First-principles data

Compound & System & Functional & Remark & net charge on N from ground-state IAO population analysis [e] \\
\hline
epitaxial Al$_{0.25}$Ga$_{0.75}$N constrained to the in-plane lattice of its GaN(0001) substrate & N atom (bonded to 4 Ga at 1.98 to 2.15 Å and 1 Al at 2.21 Å; 4.9 Å from the defect's centre; 1.4 Å into the GaN from the interface at the Ga face (0001) of GaN) at an N vacancy (charge +3; 3.5 Å into the Al0.25Ga0.75N from the interface at the Ga face (0001) of GaN) in a stack & HSE06 & one small model of the interface; the alloy is an ordered stand-in & -0.88 \\